Simulation summary

compound; case; theory; remark; ¹⁷O quadrupolar coupling constant C_Q [MHz]; quadrupolar asymmetry parameter ηQ
non-crystalline InGaZnO4 formed by cooling at 3 kelvin per picosecond; "O atom (neighbours Ga at 1.81 Å (which has 4 O), In at 2.13 Å (6 O), In at 2.20 Å (5 O), In at 2.63 Å (5 O); 2.5 Å from the defect) at an O vacancy (charge 0; the missing O was bonded to 2 In and 1 Ga; nearest metals Ga at 1.5 Å, In at 1.8 Å, In at 2.4 Å, Zn at 3.2 Å and Zn at 3.2 Å)"; LAK on r²SCAN geometries; "such values missed their lab check; a learned potential made the glass"; 3.41; 0.76